When an intermediate in the gas-phase ligand-exchange reaction TaI₅ + TiCl₄ → TaClI₄ + TiCl₃I (singlet spin state, old bonds retained alongside the new) is calculated with ωB97X-D3(BJ), the Ti-I distance (bond that the reaction forms) is 2.83 Å and the Ti-I Mayer bond order (bond that the reaction forms) is 0.58. We ran ωB97X-D3(BJ) on the entrance-channel complex of the gas-phase Ti(CH₃O)I₃ + CH₃OH → Ti(CH₃O)₂I₂ + HI protolysis (multiplicity = 1) and found that its Ti-I distance (bond that the reaction breaks) is 2.62 Å, its Ti-I Mayer bond order (bond that the reaction breaks) is 0.97, its H-O distance (bond that the reaction breaks) is 0.97 Å, its H-O Mayer bond order (bond that the reaction breaks) is 0.93, its Ti-O distance (bond that the reaction forms) is 2.19 Å and its Ti-O Mayer bond order (bond that the reaction forms) is 0.33.